First-principles data

1. glassy HfAl2O5, reaction Al-O + H2 → Al-H + H-O of one molecule with one Al-O bond, at one 1.73 Å bond picked for a low product, with the attacked Al bonded to 4 O, and the leaving O to 3 Al at angles of 116° and 125° to the bond, at the transition state: r2SCAN+rVV10 (remark: a learned potential made the glass; the attacked bond doesn't fully break) Bader charge of the attacked Al 2.48 e, Bader charge of the leaving O -1.53 e, Bader charge of the molecule's attacking H -0.56 e, Bader charge of the transferred H 0.46 e
2. Ru(0001), with a quarter layer of O in hcp hollows (2×2), band of the C-H stretch of CH3 bonded to N (the 4th highest in wavenumber of 4 such; one mode per cell) at the reacting site after the step Hf(NMe2)4 → Hf(NMe2)3* + NMe2*, 1.0 nm² cell: r2SCAN+rVV10 (remark: the product may have lower forms) mean length of the stretching bonds 1.120 Å, Cartesian force constant between the bond's two atoms (along the bond) 22.7 eV/Å²
3. Hf diffusion along the Σ5 (210)[001] symmetric tilt grain boundary in fcc Ir: RPBE (remark: the same calculation in r2SCAN missed its lab check; may depend on the cell's width) migration barrier of the Hf interstitial or interstitialcy (along [1-20]) 2.85 eV
4. glassy InGaZnO4, reaction Zn-O + H2 → Zn-H + H-O of one molecule with one Zn-O bond, for cleavage of one typical 2.06 Å bond between the Zn under attack (bound to 5 O) and the departing O (bound to 2 Zn and 2 In, at 84°, 115° and 138° to that bond): transition-state theory on r2SCAN+rVV10 (remark: not checked against measurements; a learned potential made the glass; the search is unsure in glasses with a metal; reducing the cations instead may be far more favourable; no tunnelling or back reaction) log10 of the rate constant in s⁻¹ (once the molecule is beside the bond, 400 °C) 5.8, log10 of the rate per bond in s⁻¹ (in equilibrium with the gas at 1 bar, 400 °C) -5.0, log10 of the rate constant in s⁻¹ (once the molecule is beside the bond, 900 °C) 8.6, log10 of the rate per bond in s⁻¹ (in equilibrium with the gas at 1 bar, 900 °C) -0.2
5. theta-aluminum oxide, substitutional Mg impurity at the Al site paired with a substitutional F impurity at the O site, ground-state configuration in each charge state: HSEsol (remark: the supercell may bias an open shell's anisotropy; not checked against measurements) slope of the formation energy with tensile biaxial strain in the (001) plane (charge +1, Fermi level at the valence band top) -135 meV/%, slope of the formation energy with tensile strain under uniaxial stress along [100] (charge +1, Fermi level at the valence band top) -24 meV/%
6. zircon (ZrSiO4), O-site vacancy paired with a substitutional Al impurity at the Si site, charge +2, spin 1/2, about C1 symmetry, nucleus: Zr with 8 O at 2.10 to 2.28 Å, 2.24 Å from the atom with the most spin: DD-PBE0 on HSE06 geometries quadrupole coupling eQVzz/h of ⁹¹Zr 10.3 MHz, net spin on the atom (in its Voronoi cell) -0.011 electrons
7. zinc(II) oxide (ZnO) in P6_3mc, Cu interstitial at the c-screw threading dislocation, b = [0001], u = [0001], lowest-energy core of those found, linear defect density 1/(10.4 Å): r2SCAN meta-GGA distance from Cu to its nearest atom (at the core, charge +1) 1.86 Å, Löwdin charge of Cu (at the core, charge +1) 0.71 e, distance of its best site from the core's centre (charge +1) 0.6 Å, excess Voronoi volume of its best site in the clean core (charge +1) 4.9 %
8. amorphous In-Zn mixed oxide with a molar In-to-Zn ratio of 1:2, O atom (bonded to 1 In and 3 Zn at 1.99 to 2.17 Å), non-defective cell, melt-quench realization 7: r2SCAN with semicore states (remark: such values missed their lab check; a learned potential made the glass; the sign means little, as η is near 1) quadrupole coupling C_Q of ¹⁷O -3.13 MHz
9. F-terminated m-HfO2(-111) (18.3 F nm⁻²), C atom (bonded to 2 H, N and C; C-N 1.46 Å, C-C 1.53 Å; one of 3 alike) of intact adsorbed Hf(NEtMe)4, adsorbed at a surface density of 0.76 × 10¹⁴ per cm²: r2SCAN ΔSCF on r2SCAN+rVV10 geometries (remark: its lab check passed, but had no case like this; the surface is metastable, as it has a lower form; a bond of the surface opens) core-level C 1s binding energy (from the vacuum level of the adsorbate-free surface, calibrated to one measured line) 291.65 eV
10. reaction Hf(CH3)(Cp)* → Hf(CH3)* + (Cp)* on Si-terminated HfSi(210) (axes b < c < a): harmonic transition-state theory on optB88-vdW//rev-vdW-DF2 (remark: the same calculation in rev-vdW-DF2 missed its lab check on barriers; the saddle has no imaginary mode on a rigid slab; the barrier may be too low, as DFT didn't follow the whole path; a much lower path may exist; DFT didn't follow the whole path) log10 of the forward rate constant in s⁻¹ (200 °C) -10.9, log10 of the forward rate constant in s⁻¹ (300 °C) -6.8, log10 of the forward rate constant in s⁻¹ (400 °C) -4.0, log10 of the backward rate constant in s⁻¹ (300 °C, per site at unit coverages) 5.5
11. fluorinated monoclinic ZrO2(-111) at a coverage of 18.0 F nm⁻², recoil ejection of ZrF from the surface, single trajectory, E_recoil = 17.5 eV, ZrF with its bridging ligands kicked collectively along the outward normal, 3 Zr–O + 3 Zr–F + 1 F–Zr bonds to the surface, Zr depth 2.30 Å below the top atom, cell area 1.33 nm², 0 K, leaving fragment = kicked atoms + ligands still attached − any lost: r2SCAN molecular dynamics (remark: may be off, as the trajectory didn't conserve energy well) magnetic moment within the departing fragment's atomic spheres (at 9.58 fs) 0.00 μB, magnetic moment within the departing fragment's atomic spheres (at 20.17 fs) 0.00 μB, magnetic moment within the departing fragment's atomic spheres (at 31.73 fs) 0.00 μB, magnetic moment within the departing fragment's atomic spheres (at 43.32 fs) 0.00 μB, magnetic moment within the departing fragment's atomic spheres (at 56.1 fs) 0.00 μB, magnetic moment within the departing fragment's atomic spheres (at 73.77 fs) 0.00 μB
12. CuBr(110) slab, reaction Cu* + Br* + Hhfac(g) → Cu(hfac)* + HBr(g) at a top Cu atom (originally bonded to 3 Br), 1.78 nm² surface cell: r2SCAN+rVV10 (remark: not checked against measurements; a state may be metastable; the whole slab distorted, so it may not be the real surface) reaction energy of the ligand's uptake 0.77 eV
13. SiO2(101) (α-cristobalite, 4.9 single silanols/nm²), band of the O-H stretch of weakly hydrogen-bonded OH bonded to Si (the lower in wavenumber of 2 such; 2 modes per cell) at the reacting site before the step O-H* + Mo(NtBu)2(NMe2)2 → O-Mo(NtBu)2(NMe2)* + HNMe2, cell area 1.6 nm²: DFT (PBEsol) mean length of the stretching bonds 0.985 Å
14. Mg3CdTe4 in P-43m, Er on Mg's site, an ordered alloy: r2SCAN+rVV10 with HSE06 band edges (remark: the carriers may be the host's own; spin-orbit coupling matters here, and is left out; the host's gap may be too narrow; this method missed its lab check; 4f levels left out) transition level above valence band (+1/-1) 2.50 eV, transition level below conduction band (+1/-1) 0.26 eV
15. clean Ge(100)-p(2×2) buckled-dimer surface after addition of 0.8 HCl per nm², recoil ejection of H from the surface, H coordinated to 1 Ge of the surface, topmost atom 0.52 Å higher, H kicked straight out along the normal, lateral cell area 1.28 nm², 0 K: PBEsol on r2SCAN geometries (remark: the same calculation in r2SCAN missed its lab check on differences between elements' cohesive energies) frozen-atom removal energy (to take neutral H far away with every atom frozen) 3.10 eV
16. amorphous In-Ga oxide (In:Ga = 1:1), O atom (bonded to 2 In and 1 Ga; 2.29 Å from the defect) at an O vacancy holding two H (charge +2; as one H on metal and a hydroxyl; the missing O was bonded to 3 Ga; nearest metals Ga at 1.9 Å, Ga at 2.0 Å, Ga at 2.4 Å, In at 3.3 Å and Ga at 3.3 Å): r2SCAN meta-GGA (remark: not checked against measurements; a learned potential made the glass; without the cell's charged background, about 0.2 eV higher per unit of positive charge; with the core hole its sign may differ) initial-state O 1s binding-energy shift (relative to its element's mean in the defect-free film) -0.10 eV, initial-state O 1s binding-energy shift (relative to the same atom without the defect) 0.26 eV
17. pristine copper (111) substrate, C atom (bonded to 2 H, N and C) of intact adsorbed HNEtMe, adsorbed at a surface density of 1.14 × 10¹⁴ per cm²: PBEsol ΔSCF on r2SCAN+rVV10 geometries (remark: its lab check passed, but had no case like this; the hole is probably overscreened in this small cell) core-level C 1s binding energy (from the Fermi level, calibrated to one measured line) 285.87 eV
18. β-Si3N4(0001) with 6.0 NH2 and 6.0 NH per nm², reaction N-H* + VCl4 → N-VCl3* + HCl (first ligand exchange), 1.50 nm² cell: HSE06-D3(BJ)//r2SCAN+rVV10 with a ωB97M-V cluster correction (remark: r2SCAN+rVV10 missed its lab check on barriers; a lower path may exist; other bonds change too) reverse barrier (from the adsorbed products) 1.28 eV
19. Pd2Si in P-62m, Au migration by the vacancy mechanism, on Pd's site, paired with a vacancy of Pd, rich limits set by the pure elements or spontaneous vacancies, ignoring other compounds: optB86b-vdW on r2SCAN geometries (remark: the same calculation in r2SCAN missed its lab check; diffusion in real samples may be far faster) activation energy of diffusion with equilibrium vacancies (Pd-rich) 2.61 eV, activation energy of diffusion with equilibrium vacancies (Si-rich) 1.60 eV
20. uncovered β-Ga2O3 (010) surface, ordered monolayer of the thiol C18H38S (R-SH → RS* + H*, R = octadecyl, H* on a surface anion), grafting density 1.46 molecules/nm², 1 per simulation cell: optB88-vdW on rev-vdW-DF2 geometries (remark: this kind of calculation missed its lab check; such changes were mostly too negative; includes a rearrangement of the surface) change in work function on coating (the step in the vacuum level, with no band bending) -0.10 eV
21. amorphous In-Ga-Zn oxide (In:Ga:Zn = 1:3:6), O atom (bonded to 2 Ga and 1 Zn; 2.94 Å from the defect) at an O vacancy (charge +2; the missing O was bonded to 1 Ga and 3 Zn; nearest metals Zn at 2.0 Å, Zn at 2.1 Å, Zn at 2.1 Å, Ga at 2.5 Å and Zn at 3.2 Å): r2SCAN meta-GGA (remark: such values missed their lab check; a learned potential made the glass) quadrupole coupling C_Q of ¹⁷O 6.65 MHz, field-gradient asymmetry η 0.18
22. amorphous In-Zn oxide (In:Zn = 1:5), O atom (neighbours Zn at 1.96 Å (which has 4 O), Zn at 1.99 Å (4 O), Zn at 2.00 Å (4 O), In at 2.12 Å (5 O)), defect-free, quenched sample 5, 1 eV broadening, energy scale calibrated to ZnO's measured peak: r2SCAN with half a core hole (remark: such values missed their lab check; a learned potential made the glass) onset of the O K-edge absorption (where the cross-section reaches 0.25 Mb) 531.56 eV, centroid of the O K-edge absorption (over 528 to 548 eV) 538.95 eV, peak energy of the O K-edge absorption (1st of 3 peaks) 534.1 eV, peak energy of the O K-edge absorption (2nd of 3 peaks) 535.5 eV, peak energy of the O K-edge absorption (3rd of 3 peaks) 539.3 eV
23. cubic diamond (carbon), C interstitial paired with a substitutional As dopant, charge +2, spin 1/2, about Cs symmetry, nucleus: As with 4 C at 1.78 to 1.82 Å, part of the defect, 2.35 Å from the atom with the most spin: HSE06 hybrid DFT (remark: the isotropic part lacks core polarization; in a test radical the isotropic part was over 25% off the all-electron value) isotropic ⁷⁵As hyperfine coupling a -42.6 MHz, axial ⁷⁵As hyperfine coupling b (A∥ = a + 2b) -4.32 MHz
24. 2H-aluminum nitride, substitutional Zn impurity at the Al site paired with a substitutional Mg impurity at the Al site, net charge 0, S = 1 spin state, roughly Cs-symmetric: PBEsol on HSE06 geometries net spin on all the Al atoms 0.04 electrons, net spin on all the Mg atoms 0.01 electrons, net spin on all the N atoms 1.83 electrons, net spin on all the Zn atoms 0.11 electrons
25. surface reaction SiH3CH3(ad) → SiH2CH3(ad) + H(ad) on the Si termination of C54-TiSi2(111) in the presence of 15.4 preadsorbed F atoms per nm², surface cell area 1.36 nm²: harmonic transition-state theory on rev-vdW-DF2 (remark: this method missed its lab check on clean surfaces' barriers; the surface itself rearranges; the layer rearranges into a lower form than its reference; the layer has a lower arrangement that the search missed; counts from the reactant's rearranged layer; the top may be too high, as its layer is in a higher form than the reactant's; may include a further rebuilding of the surface) log10 of the forward rate constant in s⁻¹ (200 °C) -10.4, log10 of the forward rate constant in s⁻¹ (300 °C) -6.8, log10 of the forward rate constant in s⁻¹ (400 °C) -4.2
26. cubic SrTiO3 (Pm-3m) with Sb/(Sb+Ti) = 6.25% (1.0×10²¹ cm⁻³), periodic dopants in charge state q = 0, undoped lattice parameters from r2SCAN, w/o SOC: r2SCAN meta-GGA (remark: not checked against measurements; forms that distort the whole host were lower) shift of the valence band edge on doping (aligned at the host's cores) -0.075 eV, spectral weight kept by the valence band edge 100 %, share of the valence band edge on Sb 0.0 %, shift of the conduction band edge on doping (aligned at the host's cores) 0.111 eV, spectral weight kept by the conduction band edge 90 %, share of the conduction band edge on Sb 0.1 %
27. the reaction SiH3N(CH3)2* → N(CH3)2* + SiH3* on Ru/Si-terminated CsCl-type RuSi(110) precovered with 14.4 Si per nm², 0.97 nm² cell: harmonic transition-state theory on RPBE//rev-vdW-DF2 (remark: the reactant is unbound in this method, so this means little) log10 of the forward rate constant in s⁻¹ (200 °C) 5.2, log10 of the forward rate constant in s⁻¹ (300 °C) 6.3, log10 of the forward rate constant in s⁻¹ (400 °C) 7.2
28. lattice diffusion of Si in Mo: DFT (PBEsol) (remark: the same calculation in r2SCAN missed its lab check) energy of the substitutional Si above the most stable state of Si there 0.00 eV, energy of the pair of substitutional Si and a vacancy on Mo sites above the most stable state of Si there 2.83 eV
29. amorphous Ga-Zn mixed oxide with a molar Ga-to-Zn ratio of 1:2, O atom (neighbours Ga at 1.84 Å (which has 4 O), Zn at 1.88 Å (4 O), Zn at 1.90 Å (4 O)), undefected host, quenched structure no. 5, broadening width 1 eV, energies corrected to reproduce the experimental peak in ZnO: LAK with a full core hole on r2SCAN geometries (remark: not checked against measurements; a learned potential made the glass) peak cross-section of the O K-edge absorption (1st of 4 peaks) 1.08 Mb, peak cross-section of the O K-edge absorption (2nd of 4 peaks) 0.94 Mb, peak cross-section of the O K-edge absorption (3rd of 4 peaks) 0.53 Mb, peak cross-section of the O K-edge absorption (4th of 4 peaks) 0.44 Mb
30. perovskite SrHfO3 doped with La and K on the Sr site (1 and 1 per 8 formula units, respectively), unstressed, most stable arrangement identified, Pm space group, pseudo-cubic notation with a ≤ b ≤ c: PBEsol on r2SCAN+rVV10 geometries (remark: not checked against measurements) mean Born effective charge of K along a 1.18 e, mean Born effective charge of K along b 1.24 e, mean Born effective charge of K along c 1.15 e, mean Born effective charge of Hf along a 5.71 e, mean Born effective charge of Hf along b 5.69 e, mean Born effective charge of Hf along c 5.69 e
31. amorphous Ga-Zn mixed oxide with a molar Ga-to-Zn ratio of 1:1, Ga atom (bonded to 4 O; 3.28 Å from the defect) at an O vacancy holding one H (charge +1; as H on metal; the missing O was bonded to 2 Ga and 1 Zn; nearest metals Ga at 1.5 Å, Ga at 2.1 Å, Zn at 2.3 Å, Ga at 3.3 Å and Ga at 3.4 Å): r2SCAN meta-GGA (remark: not checked against measurements; a learned potential made the glass; without the cell's charged background, about 0.2 eV higher per unit of positive charge; with the core hole its sign may differ) initial-state Ga 1s binding-energy shift (relative to its element's mean in the defect-free film) -0.01 eV, initial-state Ga 1s binding-energy shift (relative to the same atom without the defect) 0.04 eV
32. fluorinated monoclinic ZrO2(-111), with 18.0 F per nm², reaction Zr(Me2amd)* + F* + H(Me2amd)(g) → Zr(Me2amd)2* + HF(g) (Me2amd = N,N'-dimethylacetamidinate) at a top Zr atom (originally bonded to 6 F; already out on the surface, 6.4 Å from its lattice site), in a rebuilt form of the surface, 1.33 nm² cell: RPBE//r2SCAN+rVV10 (remark: not checked against measurements; includes a rearrangement of the surface; the last uptake includes an O atom's return to its site; the surface has many rebuilt forms, and lower ones may exist; the surface is metastable, as it has a lower form) reaction energy of the ligand's uptake 0.44 eV